| crystal | system | theory | remark | 0 K thermochemical limit for the reaction [eV] |
|---|---|---|---|---|
| gas-phase dissociative ionization e⁻ + BMe2(NEt2) → BMe2 + NEt2⁺ (rearranged) + 2 e⁻ | - | B2GP-PLYP-D3(BJ)//ωB97X-D3(BJ) | not checked against measurements | 10.29 |
| gas-phase negative ion formation via e⁻ + InHBr → InBr + H⁻ | - | CCSD(T)//ωB97X-D3(BJ) | not checked against measurements | 0.03 |
| gas-phase dissociative ionization e⁻ + Zn(CH2SiMe3)Cl → ZnCl + CH2SiMe3⁺ (rearranged) + 2 e⁻ | - | r2SCAN-D4//ωB97X-D3(BJ) | not checked against measurements | 9.62 |
| e + Ni(CO)3(PH3) → PH3 + Ni(CO)3+ + 2e (dissociative ionization, gas phase) | - | r2SCAN-D4//ωB97X-D3(BJ) | not checked against measurements; the double hybrid and the other functionals disagree | 9.77 |
| the gas-phase ion-pair formation e⁻ + GaPhCl2 → GaCl2⁻ + Ph⁺ + e⁻ | - | PBE0-D3(BJ)//ωB97X-D3(BJ) | not checked against measurements | 8.82 |
| gas-phase dissociative electron attachment e⁻ + In(CH2Ph)Cl2 → In(CH2Ph)Cl⁻ + Cl | - | r2SCAN-D4//ωB97X-D3(BJ) | not checked against measurements | 1.36 |
| gas-phase dissociative ionization e⁻ + BMeBr → BBr + CH3⁺ + 2 e⁻ | - | PBE0-D3(BJ)//ωB97X-D3(BJ) | not checked against measurements | 13.10 |
| gas-phase dissociative electron attachment e⁻ + RuMeCl2 → RuCl2 + CH3⁻ | - | ωB97M-V//ωB97X-D3(BJ) | not checked against measurements | 1.79 |
| gas-phase dissociative electron attachment e⁻ + Ir(MeCp)(C2H4)2 → Ir(C2H4)2⁻ + MeCp | - | PBE0-D3(BJ)//ωB97X-D3(BJ) | not checked against measurements | 2.94 |
| the gas-phase ion-pair formation e⁻ + SiH3(CH2SiMe3) → SiH3⁻ + CH2SiMe3⁺ (rearranged) + e⁻ | - | ωB97M-V//ωB97X-D3(BJ) | not checked against measurements | 8.71 |
| Sb(OH)⁺ + OH⁻ channel in the electron-impact ion-pair dissociation of gas-phase Sb(OH)2 | - | B2GP-PLYP-D3(BJ)//ωB97X-D3(BJ) | not checked against measurements | 9.56 |
| electron-induced heterolytic cleavage YCl3(AsH3) → YCl2(AsH3)⁺ + Cl⁻ in the gas phase | - | PBE0-D3(BJ)//ωB97X-D3(BJ) | not checked against measurements | 7.71 |
| gas-phase negative ion formation via e⁻ + WF4Cl → WF4 + Cl⁻ | - | ωB97M-V//ωB97X-D3(BJ) | not checked against measurements | -0.42 |
| production of OH⁻ plus ZrF2 by dissociative attachment of a free electron to vapor-phase ZrF2(OH) | - | CCSD(T)//ωB97X-D3(BJ) | not checked against measurements; a ground state's spin is unsure | 4.04 |
| gas-phase dissociative electron attachment e⁻ + Si(NMe2)3(OMe) → Si(NMe2)3⁻ + OCH3 | - | B2GP-PLYP-D3(BJ)//ωB97X-D3(BJ) | not checked against measurements | 4.25 |
| gas-phase dissociative ionization e⁻ + RuMe → Ru + CH3⁺ + 2 e⁻ | - | r2SCAN-D4//ωB97X-D3(BJ) | not checked against measurements; an atom's spin-orbit lowering may be too small | 12.38 |
| gas-phase negative ion formation via e⁻ + GeH3F → GeH3⁻ + F | - | B2GP-PLYP-D3(BJ)//ωB97X-D3(BJ) | not checked against measurements | 3.83 |
| the gas-phase ion-pair formation e⁻ + NEtMe → CH3CH2NCH2⁺ + H⁻ + e⁻ | parent molecule: ethylmethylaminyl radical | ωB97M-V//ωB97X-D3(BJ) | not checked against measurements | 9.55 |
| gas-phase ion-pair formation e⁻ + IrCp(C2H4) → IrCp⁻ + C2H4⁺ + e⁻ | - | r2SCAN-D4//ωB97X-D3(BJ) | not checked against measurements | 11.95 |
| gas-phase dissociative ionization e⁻ + V(O)Me2 → V(O)Me⁺ + CH3 + 2 e⁻ | - | CCSD(T)//ωB97X-D3(BJ) | not checked against measurements; some of this molecule's thresholds have a large triples correction | 10.32 |
| dissociative (e,2e) reaction of gas-phase LaOBr leading to neutral LaO and the Br⁺ ion | - | PBE0-D3(BJ)//ωB97X-D3(BJ) | not checked against measurements | 16.05 |
| gas-phase dissociative ionization e⁻ + ZrCl4(PMe3) → ZrCl4 + PMe3⁺ + 2 e⁻ | - | B2GP-PLYP-D3(BJ)//ωB97X-D3(BJ) | not checked against measurements | 8.86 |
| the gas-phase dissociative electron attachment e⁻ + SbCl3(NH3) → SbCl2(NH3) + Cl⁻ | - | r2SCAN-D4//ωB97X-D3(BJ) | not checked against measurements | -0.09 |
| the gas-phase ion-pair formation e⁻ + SiMe2(NEt2) → SiMe(NEt2)⁺ + CH3⁻ + e⁻ | - | CCSD(T)//ωB97X-D3(BJ) | not checked against measurements | 9.39 |